Simulation summary

crystal	space group	functional	V/N [Å^3/atom]
Al3InSb4	P-43m	PBE	31.7